Computed values

| crystal | space group | system | functional | result |
|---|---|---|---|---|
| cerium-doped ZrO2, monoclinic P21/c polymorph, 6.25% cation-site doping | - | in-plane cell vectors of the polar phase's (001) plane scaled by +2% biaxial strain, own orientation of lowest energy, one special quasi-random Zr30Ce2O64 cell | r2SCAN+rVV10 | density ρ 5.861 g/cm3; effective polar optical phonon frequency 341 cm^-1 |
| solid Zn2(C8H18NO)2(Et)2 (C8H18NO has SMILES CC(CN(C)C)C(C)(C)[O-]) | - | molecular crystal, space group P21/c, Z = 2 in the primitive cell | rev-vdW-DF2 | density ρ 1.338 g/cm3; unique-axis lattice constant 9.243 Å; lowest zone-centre optical phonon wavenumber 34 cm^-1 |
| Bi-doped m-HfO2 (P21/c), 6.25 cat% Bi, with 1.56% compensating O vacancies | - | fully relaxed Hf30Bi2O63 supercell, one special quasi-random structure | r2SCAN+rVV10 | density ρ 10.147 g/cm3; effective polar optical phonon frequency 335 cm^-1 |
| AlCu | C2/m | randomly placed Cu vacancies, c = 6.0/100 per lattice site, or 12% relative to Cu sites only | DFT (PBEsol) | density ρ 5.19 g/cm3; volume dilatation referred to a perfect lattice of as many sites (uncertain by no less than 0.5 percentage points) -2.6 % |
| ZrO2 (polar orthorhombic, Pca2_1) co-doped with La on 3.12% and Gd on 3.12% of cation sites, with charge-compensating vacancies on 1.56% of the O sublattice | - | fully relaxed Zr30LaGdO63 supercell, one special quasi-random structure | r2SCAN+rVV10 | density ρ 6.099 g/cm3; effective polar optical phonon frequency 296 cm^-1 |
| solid C4H9F3Si (SMILES C[Si](C)(C)C(F)(F)F) | - | molecular crystal, space group P21/m, Z = 2 in the primitive cell | rev-vdW-DF2 | density ρ 1.322 g/cm3; unique-axis lattice constant 9.346 Å; lowest zone-centre optical phonon wavenumber 36 cm^-1 |
| wurtzite AlN with Sc on 16.7% of the cation sites | - | (0001) film at -3% biaxial strain, one quasi-random Al40Sc8N48 cell | r2SCAN+rVV10 | density ρ 3.463 g/cm3; effective IR-active phonon frequency for E ⊥ c 678 cm^-1; ω_eff,∥ of the polar phonons (∥ c) 608 cm^-1 |
| Sn-substituted Pca2₁ HfO2, 18.8% of cation sites | - | fully relaxed Hf26Sn6O64 supercell, one special quasi-random structure | r2SCAN+rVV10 | density ρ 9.956 g/cm3; effective polar optical phonon frequency 299 cm^-1 |
| solid Ti(C13H14Si)(NMe2)2 (C13H14Si has SMILES c1c[cH-]c([Si]2(c3cc[cH-]c3)CCC2)c1) | - | molecular crystal, space group P-1, 2 formula units per primitive cell, hypothetical packing copied from the Zr analogue | rev-vdW-DF2 | density ρ 1.364 g/cm3 |
| Pca21-phase HfO2 with tin on 3.12% of its cation sites and charge-uncompensated vacancies on 3.12% of its O sites | - | fully relaxed Hf31SnO62 supercell, one special quasi-random structure | r2SCAN+rVV10 | density ρ 10.407 g/cm3; effective polar optical phonon frequency 309 cm^-1 |
| silicon-doped wurtzite GaN (6.25% of the cation sites) with 2.08% compensating cation vacancies | - | fully relaxed Ga44Si3N48 supercell, one special quasi-random structure | r2SCAN+rVV10 | density ρ 5.932 g/cm3; effective IR-active phonon frequency for E ⊥ c 554 cm^-1; ω_eff,∥ of the polar phonons (∥ c) 536 cm^-1 |
| lanthanum-doped wurtzite Al0.75Sc0.25N (8.33% of cation sites) | - | (0001) film, -3% biaxial strain, one Al32Sc12La4N48 SQS | r2SCAN+rVV10 | density ρ 3.934 g/cm3; effective IR-active phonon frequency for E ⊥ c 568 cm^-1; ω_eff,∥ of the polar phonons (∥ c) 484 cm^-1 |